* InZr$_{2}$ [P6$_{3}$/mmc, #194], neutral $\mathrm{H_{i}}$, 36-atom cell: r2SCAN+D3(BJ) density of states within about 0.4 eV of the Fermi energy 0.911 states/eV per atom
* Pd$_{6}$NbSc [P4/mmm, #123], neutral $\mathrm{Va_{Nb}}$, 32-atom cell: AM05 density of states within about 0.4 eV of the Fermi energy 0.557 states/eV per atom
* Sn$_{4}$TaSe$_{10}$ [P$\bar{3}$m1, #164], neutral $\mathrm{Va_{Se}}$ (site 5 of 5), 45-atom cell: optB88-vdW (remark: doubtful: the cells may differ in a second way, such as a distortion that only some of them made, so their differences needn't come from the stated change) density of states within about 0.4 eV of the Fermi energy 0.185 states/eV per atom
* Ta4GaC3 [P63/mmc], N substituting for C (site 1 of 2), 16.7% N: r2SCAN+SOC density of states within about 0.4 eV of the Fermi energy 0.305 states/eV per atom
* Au$_{2}$Nb [P6/mmm, #191], $\mathrm{Ti_{Nb}}$, 1 in 9: r2SCAN+SOC density of states within about 0.4 eV of the Fermi energy 0.342 states/eV per atom
* L12 MnPd3 [Pm-3m], neutral Pd-on-Mn antisite, 32-atom cell: MVS density of states within about 0.4 eV of the Fermi energy 0.762 states/eV per atom, largest on-site spin moment 4.199 μB
* β-dichromium nitride [P$\bar{3}$1m, #162], $\mathrm{Ti_{Cr}}$, 1 in 18: r2SCAN density of states within about 0.4 eV of the Fermi energy 0.998 states/eV per atom
* Ga$_{2}$V$_{6}$C [I4/mmm, #139]: r2SCAN (remark: doubtful: the average over energy may be far from the value at the Fermi level itself, and can even change the other way) density of states within about 0.4 eV of the Fermi energy 0.720 states/eV per atom